DFT results

NaP2SbS6 (space group P21, monoclinic), As substituting for P (As(P)) (site 1 of 2), sublattice concentration 1/8 | r2SCAN | substitution energy E_sub 0.97 eV
Bi2CuO4 (copper bismuth oxide) (space group I4/mmm, tetragonal), (100)-oriented surface, 7.8 Å thick film | HSE06 (remark: doubtful: it includes the strain energy of another functional's geometry) | surface energy σ 0.52 J m-2